[HSE06] 4H-silicon carbide, aluminum substituting for carbon, ground-state configuration in each charge state (remark: the same atoms are lower as another defect; the spin is unsure; it may have changed its form; not checked against measurements): transition level above the valence band top at -1% strain under uniaxial stress along [100] in the most favourable orientation (+1/0) = 1.335 eV